DFT results

When Ba3SrCa2S6 (space group C2/m) is calculated with r²SCAN+rVV10, the gap slope with pressure is -39.5 meV/GPa, the calculated gap slope with log volume is 2.06 eV, the calculated least direct gap slope with log volume is 2.15 eV and the hydrostatic bulk modulus is 52.1 GPa.
We ran r²SCAN+rVV10 on C$_{24}$H$_{14}$O$_{4}$ (space group P$\bar{1}$, #2) and found that its gap slope with pressure is -66.0 meV/GPa, its calculated gap slope with log volume is 0.84 eV, its calculated least direct gap slope with log volume is 0.65 eV and its hydrostatic bulk modulus is 12.7 GPa.
When ordered KTe$_{0.5}$S$_{1.5}$ (space group P2$_{1}$/c, #14) is calculated with r²SCAN+rVV10, the gap slope with pressure is -111 meV/GPa, the calculated gap slope with log volume is 1.62 eV and the hydrostatic bulk modulus is 14.6 GPa.
We ran r2SCAN on RbLi6TaO6 (space group R-3m) and found that its gap slope with pressure is 20.3 meV/GPa, its calculated gap slope with log volume is -2.08 eV, its calculated least direct gap slope with log volume is -2.19 eV and its hydrostatic bulk modulus is 102 GPa.
When Cs$_{2}$RbFe(CN)$_{6}$ (space group P2$_{1}$/c, #14) is calculated with r2SCAN, the gap slope with pressure is -44.8 meV/GPa, the calculated gap slope with log volume is 0.66 eV, the calculated least direct gap slope with log volume is 0.48 eV, the log moment slope with log volume is 0.00 and the hydrostatic bulk modulus is 14.7 GPa.
When K2Pt(IO3)6 (space group R-3) is calculated with r2SCAN, the gap slope with pressure is 10.2 meV/GPa, the calculated gap slope with log volume is -0.29 eV, the calculated least direct gap slope with log volume is -0.55 eV and the hydrostatic bulk modulus is 28.7 GPa.
We ran r2SCAN on LaCu$_{3}$Se$_{3}$ (space group R$\bar{3}$, #148) and found that its gap slope with pressure is -11.1 meV/GPa, its calculated gap slope with log volume is 0.71 eV, its calculated least direct gap slope with log volume is -2.15 eV and its hydrostatic bulk modulus is 64.2 GPa.
We ran r2SCAN on Nb12MoO33 (space group P1) and found that its gap slope with pressure is 10.3 meV/GPa, its calculated gap slope with log volume is -1.75 eV, its calculated least direct gap slope with log volume is -1.72 eV and its hydrostatic bulk modulus is 170 GPa.
We ran r²SCAN+rVV10 on potassium dioxodithiomolybdate (space group C2/c, #15) and found that its gap slope with pressure is -110 meV/GPa, its calculated gap slope with log volume is 2.22 eV, its calculated least direct gap slope with log volume is 1.22 eV and its hydrostatic bulk modulus is 20.1 GPa.
When CaCrSi4O10 (space group P4/ncc) is calculated with r²SCAN+U, the gap slope with pressure is -14.5 meV/GPa, the calculated gap slope with log volume is 1.48 eV, the calculated least direct gap slope with log volume is 1.49 eV, the log moment slope with log volume is 0.05 and the hydrostatic bulk modulus is 102 GPa.
We ran r²SCAN+rVV10 on CuC2S2O6F6 (space group P-1) and found that its gap slope with pressure is -41.1 meV/GPa, its calculated gap slope with log volume is 0.84 eV, its calculated least direct gap slope with log volume is 0.82 eV, its log moment slope with log volume is 0.00 and its hydrostatic bulk modulus is 20.5 GPa.
When KLi3Fe(C2O4)3 (space group C2/c) is calculated with r²SCAN+U, the gap slope with pressure is -78.8 meV/GPa, the calculated gap slope with log volume is 2.99 eV, the calculated least direct gap slope with log volume is 2.98 eV, the log moment slope with log volume is 0.00 and the hydrostatic bulk modulus is 38.0 GPa.
When LaPS$_{4}$ (space group I4$_{1}$/acd, #142) is calculated with r²SCAN+rVV10, the gap slope with pressure is 26.9 meV/GPa, the calculated gap slope with log volume is -1.05 eV, the calculated least direct gap slope with log volume is -1.87 eV and the hydrostatic bulk modulus is 39.2 GPa.
When mullite-type Bi$_{2}$Fe$_{2}$Ga$_{2}$O$_{9}$ is calculated with r²SCAN+U, the gap slope with pressure is -0.9 meV/GPa, the calculated gap slope with log volume is 0.08 eV, the calculated least direct gap slope with log volume is 0.03 eV, the log moment slope with log volume is 0.03 and the hydrostatic bulk modulus is 93.9 GPa.
We ran r²SCAN+rVV10 on RuTl<sub>2</sub>Cl<sub>6</sub> (space group No. 139) and found that its gap slope with pressure is -42.7 meV/GPa, its calculated gap slope with log volume is 1.06 eV, its calculated least direct gap slope with log volume is 0.85 eV, its log moment slope with log volume is 0.25 and its hydrostatic bulk modulus is 24.8 GPa.
We ran r²SCAN+rVV10 on C8H6ClF3N2O4 (space group P-1) and found that its gap slope with pressure is -129 meV/GPa, its calculated gap slope with log volume is 1.58 eV, its calculated least direct gap slope with log volume is 1.59 eV and its hydrostatic bulk modulus is 12.3 GPa.